| crystal | space group | system | functional | EA [eV] | measured |
|---|---|---|---|---|---|
| α-cristobalite SiO2 | P41212 | (001) surface, 10.6 Å film | vdW-DF-cx | 4.6 | SiO2 (phase not stated): electron affinity = 0.9 eV |